Q: What does GGA-PBEsol give for eta-AuSn₄ (Ccce) (+1.6% biaxial strain parallel to (010))?
A: The lowest zone-centre optic mode frequency (negative when imaginary) is 28.47 cm-1.

Q: What does HSE06 hybrid DFT give for HgZn2CdSSe3 (Cm) (-0.75% biaxial strain in the (001) plane)?
A: The lowest zone-centre optic mode frequency (negative when imaginary) is 29.14 cm-1.